- Zr4Te3Se5 (Cm): r2SCAN+D3(BJ) average distance from Te to its 3 nearest neighbors 2.897 Å, average distance from Se to its 3 nearest neighbors 2.694 Å
- La4TeSe3S2 (Pm, no. 6): r2SCAN+D3(BJ) average distance from Te to its 3 nearest neighbors 3.089 Å, average distance from Se to its 3 nearest neighbors 2.873 Å
- Ti3TeS5 (Cm): rVV10 average distance from Te to its 3 nearest neighbors 2.847 Å, average distance from S to its 3 nearest neighbors 2.459 Å
- Ga2Ge2TeS (P2/m, no. 10): rVV10 average distance from Te to its 3 nearest neighbors 2.713 Å, average distance from S to its 3 nearest neighbors 2.440 Å
- Sn3STe3Se2 (P1, no. 1): rVV10 average distance from Te to its 3 nearest neighbors 3.096 Å
- TlTeO3F (P21/m, no. 11): DFT-r2SCAN (remark: doubtful: two programs disagree under PBEsol) average distance from Te to its 3 nearest neighbors 1.879 Å
- Sn2Pt2S4TeSe3 (Cm): r2SCAN+D3(BJ) average distance from Te to its 3 nearest neighbors 2.712 Å, average distance from Se to its 3 nearest neighbors 2.575 Å
- Al4TeSeS2Br4 (P1, no. 1): HSE06+D3 average distance from Te to its 3 nearest neighbors 2.633 Å
- Al4S2TeSe3 (P1, no. 1): DFT-r2SCAN average distance from Te to its 3 nearest neighbors 2.619 Å